When IrThC in P42/mmc is calculated with DFT-PBE, the magnetization M is 0.0 μB per atom.

When BiO in P-3m1 is calculated with r2SCAN+rVV10, the magnetization M is 0.0 μB per atom.

When K3CdAsTe in Pmc21 is calculated with DFT-r2SCAN, the magnetization M is 0.0 μB per atom.

When SnAuTh in Imm2 is calculated with DFT-r2SCAN, the magnetization M is 0.0 μB per atom.

We ran DFT-r2SCAN on TaP in I41md and found that its magnetization M is 0.0 μB per atom.

We ran DFT-PBE on Bi3Pt2Li in P-4m2 and found that its magnetization M is 0.0 μB per atom.

We ran r2SCAN+U on ULi2O4 in R-3m and found that its magnetization M is 0.0 μB per atom.

When BiCl3 in Pnma is calculated with r2SCAN+D4, the magnetization M is 0.0 μB per atom.

We ran DFT-r2SCAN on MnMgB4 in Cmmm and found that its magnetization M is 0.0 μB per atom.

When NdInS2 in Fd-3m is calculated with r2SCAN+rVV10 (remark: 4f moments left out), the magnetization M is 0.0 μB per atom.

We ran DFT-r2SCAN on NaAuAs2I8 in C2 and found that its magnetization M is 0.0 μB per atom.

When Cd3Ba4Li2As6 in Cmcm is calculated with r2SCAN+rVV10, the magnetization M is 0.0 μB per atom.

When InBaKI4 in I212121 is calculated with r2SCAN+rVV10, the magnetization M is 0.0 μB per atom.

We ran r2SCAN+rVV10 on Mg2CuI5 in Cmcm and found that its magnetization M is 0.0 μB per atom.

We ran r2SCAN+rVV10 on InGa2Se3 in C2/c and found that its magnetization M is 0.0 μB per atom.

We ran DFT-PBEsol on Al7Ca3Li2 in R-3m and found that its magnetization M is 0.0 μB per atom.